hybrid DFT (HSE06) gives Pt6CuIn intermetallic (space group P4/mmm, #123) (remark: doubtful: the average over energy may be far from the value at the Fermi level itself, and can even change the other way) a density of states within about 0.4 eV of the Fermi energy of 0.619 states/eV per atom. DFT-PBEsol predicts that InAl3P2SbAs (space group Cm, #8) has a volume of 24 A^3/atom.